Calculated properties

According to PBE0-D3(BJ)//ωB97X-D3(BJ), gaseous Co(CO)(NO)(thf) (name: carbonyl(nitrosyl)(tetrahydrofuran)cobalt) (remark: not checked against measurements) has a vertical ionization energy of 6.66 eV, an adiabatic ionization energy of 6.43 eV and an adiabatic electron affinity (anion is a weakly bound complex of fragments) of 0.82 eV.
According to ωB97M-V//ωB97X-D3(BJ), gaseous Mg(NH2)(NHtBu) (name: amido(tert-butylamido)magnesium) (remark: not checked against measurements) has a vertical ionization energy of 7.78 eV, an adiabatic ionization energy of 7.51 eV, an EA (adiabatic) of 0.12 eV and a vertical electron detachment energy of the anion of 0.69 eV.
According to ωB97M-V//ωB97X-D3(BJ), gaseous Mn(EtCp)(OH) (name: (ethylcyclopentadienyl)(hydroxo)manganese) (remark: not checked against measurements; spin-contaminated) has a vertical ionization energy of 7.76 eV, an EA (adiabatic) of 0.40 eV and a vertical electron detachment energy of the anion of 0.71 eV.
At the CCSD(T)//ωB97X-D3(BJ) level, gaseous NbF4Cl (name: chlorotetrafluoroniobium) (remark: not checked against measurements) shows a vertical ionization energy of 13.04 eV, an adiabatic ionization energy of 11.25 eV, an EA (vertical) of 1.66 eV, an EA (adiabatic) of 2.38 eV and a vertical electron detachment energy of the anion of 2.98 eV.
At the PBE0-D3(BJ)//ωB97X-D3(BJ) level, gaseous WCl5(NMe3) (name: pentachloro(trimethylamine)tungsten) (remark: not checked against measurements) shows a vertical ionization energy of 8.01 eV, an adiabatic ionization energy of 7.86 eV, an EA (vertical) of 2.84 eV, an EA (adiabatic) of 3.12 eV and a vertical electron detachment energy of the anion of 3.31 eV.
At the CCSD(T)//ωB97X-D3(BJ) level, gaseous BBr3(py) (name: tribromo(pyridine)boron) (remark: not checked against measurements) shows a vertical ionization energy of 9.25 eV, an adiabatic ionization energy of 8.81 eV, an EA (vertical) of 1.03 eV, an EA (adiabatic) of 1.49 eV and a vertical electron detachment energy of the anion of 1.68 eV.
According to r2SCAN-D4//ωB97X-D3(BJ), gaseous SbH2(NEt2) (name: (diethylamido)dihydridoantimony) (remark: not checked against measurements) has a vertical ionization energy of 7.78 eV.
According to PBE0-D3(BJ)//ωB97X-D3(BJ), gaseous Fe(CO)3(PF3) (name: tricarbonyl(trifluorophosphine)iron) (remark: not checked against measurements; a ground state's spin is unsure) has a vertical ionization energy of 8.36 eV, an adiabatic ionization energy of 7.37 eV and an EA (adiabatic) of 2.37 eV.
According to B2GP-PLYP-D3(BJ)//ωB97X-D3(BJ), gaseous W(CO)4(py) (name: tetracarbonyl(pyridine)tungsten) (remark: not checked against measurements) has a vertical ionization energy of 7.36 eV, an adiabatic ionization energy of 7.18 eV, an EA (vertical) of 1.17 eV, an EA (adiabatic) of 1.48 eV and a vertical electron detachment energy of the anion of 1.65 eV.
At the CCSD(T)//ωB97X-D3(BJ) level, gaseous Si(tBu)Cl3 (name: (tert-butyl)trichlorosilane) (remark: not checked against measurements) shows a vertical ionization energy of 10.55 eV, an adiabatic ionization energy of 9.59 eV and a vertical electron detachment energy of the anion of 2.22 eV.
According to CCSD(T)//ωB97X-D3(BJ), gaseous Pt(CO)3 (name: tricarbonylplatinum) (remark: not checked against measurements) has a vertical ionization energy of 9.32 eV, an EA (vertical) of 1.01 eV, an EA (adiabatic) of 1.24 eV and a vertical electron detachment energy of the anion of 1.29 eV.
According to r2SCAN-D4//ωB97X-D3(BJ), gaseous CrCp(CO)(NO) (name: carbonyl(cyclopentadienyl)(nitrosyl)chromium) (remark: not checked against measurements) has a vertical ionization energy of 7.36 eV, an EA (vertical) of 1.01 eV, an EA (adiabatic) of 1.44 eV and a vertical electron detachment energy of the anion of 1.52 eV.
At the ωB97M-V//ωB97X-D3(BJ) level, gaseous Co(acac)(C2H4) (name: (acetylacetonato)(ethylene)cobalt) (remark: not checked against measurements) shows a vertical ionization energy of 7.22 eV, an adiabatic ionization energy of 6.49 eV, an EA (adiabatic) of 0.21 eV and a vertical electron detachment energy of the anion of 0.37 eV.
At the PBE0-D3(BJ)//ωB97X-D3(BJ) level, gaseous InCl2(hmds) (name: (bis(trimethylsilyl)amido)dichloroindium) (remark: not checked against measurements) shows a vertical ionization energy of 8.60 eV, an adiabatic ionization energy of 8.11 eV, an EA (vertical) of 0.40 eV, an EA (adiabatic) of 1.96 eV and a vertical electron detachment energy of the anion of 3.14 eV.
According to CCSD(T)//ωB97X-D3(BJ), gaseous MoF2Cl4 (name: tetrachlorodifluoromolybdenum) (remark: not checked against measurements) has a vertical ionization energy of 11.26 eV and an adiabatic ionization energy of 10.33 eV.
According to PBE0-D3(BJ)//ωB97X-D3(BJ), gaseous Ti(OMe)4(OMe2) (name: (dimethyl ether)tetramethoxotitanium) (remark: not checked against measurements) has a vertical ionization energy of 8.82 eV, an adiabatic ionization energy of 7.96 eV, an EA (adiabatic) of 0.31 eV and a vertical electron detachment energy of the anion of 1.02 eV.
At the PBE0-D3(BJ)//ωB97X-D3(BJ) level, gaseous PtCl2(PMe3) (name: dichloro(trimethylphosphine)platinum) (remark: not checked against measurements) shows a vertical ionization energy of 8.15 eV, an adiabatic ionization energy of 7.92 eV, an EA (vertical) of 1.07 eV, an EA (adiabatic) of 1.57 eV and a vertical electron detachment energy of the anion of 2.75 eV.
According to ωB97M-V//ωB97X-D3(BJ), gaseous TeMe(NHtBu) (name: (tert-butylamido)(methyl)tellurium) (remark: not checked against measurements) has a vertical ionization energy of 7.72 eV and an EA (adiabatic) of 0.04 eV.
According to r2SCAN-D4//ωB97X-D3(BJ), gaseous WOCl4(thf) (name: tetrachlorooxo(tetrahydrofuran)tungsten) (remark: not checked against measurements) has a vertical ionization energy of 9.67 eV, an adiabatic ionization energy of 9.31 eV, an EA (vertical) of 2.68 eV, an EA (adiabatic) of 2.95 eV and a vertical electron detachment energy of the anion of 3.12 eV.
According to CCSD(T)//ωB97X-D3(BJ), gaseous GaCl3(NHMe2) (name: trichloro(dimethylamine)gallium) (remark: not checked against measurements) has a vertical ionization energy of 10.99 eV, an AIE (cation is a loosely bound fragment complex) of 9.55 eV, an EA (adiabatic) of 0.45 eV and a vertical electron detachment energy of the anion of 2.35 eV.
At the r2SCAN-D4//ωB97X-D3(BJ) level, gaseous SbH2(OSiMe3) (name: dihydrido(trimethylsiloxo)antimony) (remark: not checked against measurements) shows a vertical ionization energy of 9.01 eV, an AIE (cation is a loosely bound fragment complex) of 8.27 eV, an EA (adiabatic) of 0.44 eV and a vertical electron detachment energy of the anion of 2.11 eV.
At the r2SCAN-D4//ωB97X-D3(BJ) level, gaseous Ni(MeCp)(allyl) (name: (allyl)(methylcyclopentadienyl)nickel) (remark: not checked against measurements; the double hybrid and the other functionals disagree; this method's vertical and adiabatic electronic energies are in an impossible order, so at least one is poor) shows a vertical ionization energy of 6.69 eV.
According to r2SCAN-D4//ωB97X-D3(BJ), gaseous Mg(OiPr)2 (name: diisopropoxomagnesium) (remark: not checked against measurements; this method's vertical and adiabatic electronic energies are in an impossible order, so at least one is poor) has a vertical ionization energy of 8.27 eV and an adiabatic ionization energy of 8.31 eV.
According to B2GP-PLYP-D3(BJ)//ωB97X-D3(BJ), gaseous ScCl2(OSiMe3) (name: dichloro(trimethylsiloxo)scandium) (remark: not checked against measurements) has a vertical ionization energy of 10.38 eV, an adiabatic ionization energy of 9.32 eV, an EA (vertical) of 1.02 eV, an EA (adiabatic) of 1.32 eV and a vertical electron detachment energy of the anion of 1.64 eV.
At the PBE0-D3(BJ)//ωB97X-D3(BJ) level, gaseous La(NEtMe)2(OH) (name: bis(ethylmethylamido)(hydroxo)lanthanum) (remark: not checked against measurements) shows a vertical ionization energy of 6.76 eV, an adiabatic ionization energy of 6.29 eV, an EA (vertical) of 0.31 eV, an EA (adiabatic) of 0.42 eV and a vertical electron detachment energy of the anion of 0.60 eV.
At the CCSD(T)//ωB97X-D3(BJ) level, gaseous SiCl2(OtBu) (name: (tert-butoxo)dichlorosilicon) (remark: not checked against measurements) shows a vertical ionization energy of 8.30 eV, an adiabatic ionization energy of 6.92 eV, an EA (vertical) of 1.32 eV, an EA (adiabatic) of 2.45 eV and a vertical electron detachment energy of the anion of 3.43 eV.
According to CCSD(T)//ωB97X-D3(BJ), gaseous BMe3(PMe3) (name: trimethyl(trimethylphosphine)boron) (remark: not checked against measurements) has a vertical ionization energy of 9.15 eV and an adiabatic ionization energy of 8.20 eV.
According to r2SCAN-D4//ωB97X-D3(BJ), gaseous Mo(NCMe)2 (name: bis(acetonitrile)molybdenum) (remark: not checked against measurements) has a vertical ionization energy of 7.51 eV, an adiabatic IE with rearrangement upon ionization of 5.48 eV, an EA (vertical) of 0.79 eV and a vertical electron detachment energy of the anion of 1.93 eV.
At the ωB97M-V//ωB97X-D3(BJ) level, gaseous Hf(OMe)4(thf) (name: tetramethoxo(tetrahydrofuran)hafnium) (remark: not checked against measurements) shows a vertical ionization energy of 9.24 eV and an adiabatic ionization energy of 8.00 eV.
At the PBE0-D3(BJ)//ωB97X-D3(BJ) level, gaseous YCl2(OtBu) (name: (tert-butoxo)dichloroyttrium) (remark: not checked against measurements) shows a vertical ionization energy of 9.77 eV, an adiabatic ionization energy of 9.11 eV, an EA (vertical) of 1.00 eV, an EA (adiabatic) of 1.12 eV and a vertical electron detachment energy of the anion of 1.34 eV.
According to r2SCAN-D4//ωB97X-D3(BJ), gaseous PMe2(SiMe3) (name: dimethyl(trimethylsilyl)phosphine) (remark: not checked against measurements) has a vertical ionization energy of 7.79 eV and an adiabatic ionization energy of 7.04 eV.
According to PBE0-D3(BJ)//ωB97X-D3(BJ), gaseous SiF3(hmds) (name: (bis(trimethylsilyl)amino)trifluorosilane) (remark: not checked against measurements) has a vertical ionization energy of 9.21 eV and an adiabatic ionization energy of 8.77 eV.